First-principles data

HSE06 predicts that rubidium hexafluoroscandate in Fm-3m has a calculated electronic band gap of 8.30 eV.
r2SCAN predicts that SrCa2Ti2O7 in I4/mmm has a shear modulus of 99 GPa and an elastic modulus (E) of 249 GPa.
an optimally tuned hybrid (PBE-based) predicts that Cu2SiSe3 in Cc has a tuned short-range exact-exchange admixture of 26.4 % and a spread of the Wannier function used for tuning of 3.30 Å².
r²SCAN+rVV10 gives a (210) slab of Zr4Ir in I4/m an electron work function of 4.06 eV.
r2SCAN predicts that Mn6FeGaN2 in Fm-3m has a calculated electronic band gap of 0.00 eV.
r²SCAN+D4 gives HfVI6 in P-31m a maximum on-site magnetic moment of 2.53 Bohr magnetons, a magnetic polarization J of 0.00 T and an energy advantage of parallel spin alignment over the best alternative arrangement of -32.2 meV per magnetic atom.
r2SCAN gives Sm4Cd3 in R-3 a shear modulus of 14 GPa and an elastic modulus (E) of 38 GPa.
r2SCAN gives CaMnSe2 in R-3m a mean atomic volume of 23.0 Å³ per atom.
the RPA on a reaction (on r²SCAN's orbitals, with some energies from r²SCAN) predicts that NiCrTiS4 in Imma (remark: from its rivals) has a V_avg (RPA, vs. Li, lower cutoff 0.05 V) of 1.51 V.
r2SCAN predicts that SrRhGe2 in Cmcm has a density of 6.60 g/cm^3, a decomposition energy (negative if stable) of 49 meV/atom, a crystal binding energy relative to isolated atoms of 4.44 eV/atom and a density of states at the Fermi level of 0.45 per eV per atom.
HSE06 predicts that SbSiSe3 in R-3 has a calculated electronic band gap of 0.98 eV.
the RPA on a reaction (on r²SCAN's orbitals) predicts that rutile tin dioxide in P4_2/mnm has a V_avg (RPA, vs. Li, lower cutoff 1.5 V) of 2.00 V.
r²SCAN+rVV10 gives NaLa(CO3)2 in Pmc21 an enthalpy of formation of -2.32 eV/atom.
r2SCAN gives the (102) surface of BaSiP2 in I-42d a surface energy γ of 0.72 J m-2.
HSE06 predicts that LuNiO3 in P21/c has a calculated minimum direct band gap of 2.09 eV, a density of 9.10 g/cm^3 and a decomposition energy (negative if stable) of 58 meV/atom.
r2SCAN gives a (100) slab of Rb2Au5In3 in Ibam a surface energy γ of 0.43 J m-2.
r2SCAN gives Al(SeH)Se in Pm an enthalpy of formation of -0.63 eV/atom.
r2SCAN gives kotoite-type magnesium orthoborate a density of 3.10 g/cm^3, a decomposition energy (negative if stable) of -11 meV/atom and a crystal binding energy relative to isolated atoms of 6.03 eV/atom. Measurements on Mg3(BO3)2 (Pnnm) find a density of 3.11 g/cm³ (kotoite).
r2SCAN gives Na6Ti2O7 in P2/c a total magnetic moment per atom of 0.00 μ_B/atom.
r²SCAN+rVV10 predicts that LiPdGa2 in Fm-3m has a total magnetic moment per atom of 0.00 μ_B/atom.
r2SCAN predicts that Sc2Cr3Si4 in P41212 has a bulk modulus K of 109 GPa.
r²SCAN+U predicts that Lu2NiRhO6 in P21/c has an enthalpy of formation of -2.52 eV/atom.
r2SCAN gives L12 Pt3In in Pm-3m a bulk modulus K of 220 GPa.
r2SCAN predicts that a (031) slab of Fe3C-type Pt3Si has a surface energy γ of 1.63 J m-2.
r2SCAN gives BaCeAu4Ge4 in P4mm a density of 10.36 g/cm^3, a decomposition energy (negative if stable) of 12 meV/atom, a crystal binding energy relative to isolated atoms of 4.07 eV/atom and a density of states at the Fermi level of 0.47 per eV per atom.
r2SCAN predicts that Fe5Co6Si in Immm has an enthalpy of formation of -0.27 eV/atom.
PBEsol predicts that Pt5Al3 in Pbam has a total magnetic moment per atom of 0.00 μ_B/atom.
HSE06 predicts that SrV2O5 in Pmmn has a mean atomic volume of 13.5 Å³ per atom.
r2SCAN gives Fe2Cd in Fd-3m a mean atomic volume of 14.8 Å³ per atom.
r²SCAN+DMFT at 600 K with a fixed double counting predicts that La2MnSb4 in P-4m2 (double counting: fixed, kelvin: 600) has a relative DMFT spectral weight of the magnetic ions at the poorer gap edge (taken as 0 for no gap or a gap set by a wide band) of 0.00 %.
r2SCAN predicts that PaUC2 in R-3m has a shear modulus of 67 GPa and an elastic modulus (E) of 174 GPa.
r2SCAN gives MgZn2-type ScTc2 a density of 7.95 g/cm^3, a decomposition energy (negative if stable) of -109 meV/atom, a crystal binding energy relative to isolated atoms of 5.84 eV/atom and a density of states at the Fermi level of 1.04 per eV per atom.